Calculations on W at the coincidence interface of Cu(111) with Si-terminated 3C-SiC(111) (one solute atom per 0.72 nm², matched at 13:9 surface cells, rotated by 13.9°, SiC strained by -1.4% and -1.4%) with r²SCAN (remark: not checked against measurements; an idealized interface, with no sites tried inside the SiC; the conductor would break within itself first) yield a ΔE_seg (free surface) for a solute moving from a bulk Cu substitutional site onto the Cu fracture surface, negative if bound of -0.19 eV.